When rhombohedral Mo2N3Ta (space group No. 155) is calculated with SCAN, the V/N is 10.3 Å³/atom.